Calculated properties

We ran PBE0 on CdHgZn2Te4 (P-42m) and found that its volume is 32.0 Å^3/atom.
We ran r2SCAN+rVV10 on Cd3MgS2Se2 (No. 160) and found that its volume is 20.7 Å^3/atom.